{"compound": "NiAl6", "space_group": "R-3", "system": "neutral Ni-on-Al antisite, 63-atom cell", "method": "HSE06 hybrid DFT", "DOS within ~0.4 eV of E_F [states/eV per atom]": 0.314}
{"compound": "MoAl5", "space_group": "P6322, No. 182", "system": "point defect Be_Al (site 1 of 3), 1 out of 40", "method": "vdW-DF3-opt2", "DOS within ~0.4 eV of E_F [states/eV per atom]": 0.204}
{"compound": "Ta3WIr4", "space_group": "Pmmm, No. 47", "system": "point defect Ag_Ir (next to 4 Ir and 8 Ta), 1 out of 16", "method": "HSE06 hybrid DFT", "DOS within ~0.4 eV of E_F [states/eV per atom]": 0.455}
{"compound": "Hf2TlC", "space_group": "P63/mmc", "system": "In substituting for Tl, 1 in 8", "method": "rMS-RPBEl", "DOS within ~0.4 eV of E_F [states/eV per atom]": 0.255}
{"compound": "Y6AuAg5", "space_group": "P2/m, No. 10", "method": "HSE12", "DOS within ~0.4 eV of E_F [states/eV per atom]": 0.505}
{"compound": "Ca8As5Se", "space_group": "I-4, No. 82", "system": "neutral point defect As_i, supercell size: 28 atoms", "method": "HSE06 hybrid DFT", "DOS within ~0.4 eV of E_F [states/eV per atom]": 0.175}
{"compound": "6R-TaSe2", "system": "point defect Pd_Ta (site 2 of 2), 1 out of 8", "method": "HISS", "DOS within ~0.4 eV of E_F [states/eV per atom]": 0.228}
{"compound": "RuPtNi2Al4", "space_group": "P4/mmm, No. 123", "system": "point defect Cu_Pt, 1 out of 4", "method": "r2SCAN meta-GGA", "DOS within ~0.4 eV of E_F [states/eV per atom]": 0.373}
{"compound": "Hf3Zr3TaN8", "space_group": "R-3m, No. 166", "system": "neutral point defect v_Zr, supercell size: 30 atoms", "method": "r2SCAN+SOC", "DOS within ~0.4 eV of E_F [states/eV per atom]": 0.196}
{"compound": "CoPdNi", "space_group": "P3m1, No. 156", "method": "HSE06 hybrid DFT", "remark": "doubtful: the cell isn't fully relaxed", "DOS within ~0.4 eV of E_F [states/eV per atom]": 0.443, "spin polarization ratio near the Fermi energy [%]": -41.49, "maximum atom-resolved spin moment [Bohr magnetons]": 2.263}
{"compound": "GeTiTe3", "system": "neutral point defect Te_Ti in a sheet, supercell size: 30 atoms", "method": "DFT (PBEsol)", "DOS within ~0.4 eV of E_F [states/eV per atom]": 0.558, "spin polarization ratio near the Fermi energy [%]": 11.74, "total spin magnetic moment of the cell [Bohr magnetons]": 1.384, "maximum atom-resolved spin moment [Bohr magnetons]": 0.354}
{"compound": "Ca2Ru3O8", "space_group": "P1, No. 1", "system": "point defect Sb_Ru (site 2 of 3), 1 out of 6", "method": "DFT (PBEsol)", "DOS within ~0.4 eV of E_F [states/eV per atom]": 0.406, "spin polarization ratio near the Fermi energy [%]": -14.77, "total spin magnetic moment of the cell [Bohr magnetons]": 1.055, "maximum atom-resolved spin moment [Bohr magnetons]": 0.584}
{"compound": "Sc3RhGa2", "space_group": "P4/mmm, No. 123", "system": "neutral point defect v_Ga, supercell size: 24 atoms", "method": "HSE06 hybrid DFT", "DOS within ~0.4 eV of E_F [states/eV per atom]": 0.389}
{"compound": "Pd2InS3", "space_group": "P-3m1, No. 164", "system": "point defect Pb_In, 1 out of 6", "method": "DFT (PBEsol)", "DOS within ~0.4 eV of E_F [states/eV per atom]": 0.441}
{"compound": "LaAl3Ge2", "space_group": "P63/mmc, No. 194", "system": "point defect Si_Al (7-fold site), 1 out of 18", "method": "rev-vdW-DF2", "DOS within ~0.4 eV of E_F [states/eV per atom]": 0.421}
{"compound": "CoAl3", "space_group": "P42/mnm, No. 136", "system": "neutral point defect Al_Co, supercell size: 32 atoms", "method": "DFT-LDA", "DOS within ~0.4 eV of E_F [states/eV per atom]": 0.377}
{"compound": "HfNi3Zn2", "space_group": "P-3m1", "system": "Cu substituting for Zn (next to 3 Hf, 8 Ni and 3 Zn), 1 in 12", "method": "r2SCAN meta-GGA", "DOS within ~0.4 eV of E_F [states/eV per atom]": 0.586}
{"compound": "Ti4Pt3", "space_group": "R-3", "system": "Mn substituting for Ti (site 2 of 3), 1 in 16", "method": "DFT (PBEsol)", "DOS within ~0.4 eV of E_F [states/eV per atom]": 0.973, "spin polarization ratio near the Fermi energy [%]": 0.73, "total spin magnetic moment of the cell [Bohr magnetons]": 0.470, "maximum atom-resolved spin moment [Bohr magnetons]": 1.428}
{"compound": "Ag2Ga3Al6", "space_group": "R-3m", "method": "SG4", "DOS within ~0.4 eV of E_F [states/eV per atom]": 0.352}
{"compound": "TiCo2Pt", "space_group": "P4/mmm, No. 123", "system": "neutral point defect Co_Pt, supercell size: 32 atoms", "method": "r2SCAN meta-GGA", "DOS within ~0.4 eV of E_F [states/eV per atom]": 0.609, "spin polarization ratio near the Fermi energy [%]": -81.89, "total spin magnetic moment of the cell [Bohr magnetons]": 15.44, "maximum atom-resolved spin moment [Bohr magnetons]": 1.555}
{"compound": "Zr2MoSi6", "space_group": "C222, No. 21", "system": "neutral point defect v_Si (next to 3 Mo, 5 Si and 2 Zr), supercell size: 36 atoms", "method": "r2SCAN meta-GGA", "DOS within ~0.4 eV of E_F [states/eV per atom]": 0.334}
{"compound": "HfZrMoN3", "space_group": "P-6m2", "system": "Ti substituting for Zr (site 1 of 2), 1 in 8", "method": "r2SCAN meta-GGA", "DOS within ~0.4 eV of E_F [states/eV per atom]": 0.517}
{"compound": "CaLaZnIn", "space_group": "F-43m, No. 216", "system": "point defect Ga_In, 1 out of 8", "method": "r2SCAN meta-GGA", "DOS within ~0.4 eV of E_F [states/eV per atom]": 0.538}
{"compound": "SrBiAs", "space_group": "C2/c, No. 15", "system": "point defect Ba_Sr, 1 out of 10", "method": "DFT (PBEsol)", "remark": "doubtful", "DOS within ~0.4 eV of E_F [states/eV per atom]": 0.343}